Calculated properties

PBEsol predicts that zinc-blende CdO has a bulk modulus B_0 of 105 GPa. When CdO (monteponite, Fm-3m) is measured, the bulk modulus is 148 GPa (298 K, isothermal, K' fixed at 4). PBEsol gives a Co_Ir center in rhombohedral Lu2IrAgBi2 (R3m) (1/4 substitution) (remark: doubtful: it includes the strain energy of another functional's geometry) an energy of substitution of 0.71 eV. PBE predicts that the (010) surface of W3Mo (Cmmm) (4.5 Å film) has a N(E) within ~0.2 eV of E_F of 0.990 states/eV per atom. PET-OMat-S (machine-learned potential) gives CrMoCN (P-6m2) a mean atomic volume of 9.2 Å³ per atom.